crystal & case & theory & remark & polarization reversal barrier [meV per formula unit] \\
\hline
wurtzite Al$_{0.75}$Sc$_{0.25}$N:O with 6.25% anion-site substitution and 2.08% of cation sites vacant for charge compensation & stress-free, one quasi-random Al35Sc12N45O3 cell, lowest unconstrained path found for polarization reversal in 48 formula units & r2SCAN+rVV10 & not checked against measurements & 71.1 \\